First-principles data

- amorphous oxide of In and Ga in the atomic ratio 1:2, In atom (with a share of the trapped electrons; neighbours O at 2.16, 2.23, 2.31, 2.31 and 2.51 Å; nearest metal Ga at 2.61 Å; 3.75 Å from the defect) at interstitial H (charge -1; as a hydroxyl; nearest metals Ga at 2.3 Å, In at 2.5 Å, In at 2.5 Å, In at 2.8 Å and Ga at 3.1 Å): r2SCAN ΔSCF (remark: not checked against measurements; a learned potential made the glass; metals trap two of the electrons, and in HSE06 such forms are almost never as stable as charge +1; includes a lasting rearrangement of the glass; without the cell's charged background, about 0.2 eV higher per unit of positive charge) core-level In 3d binding-energy shift (relative to its element's mean in the defect-free film) -0.37 eV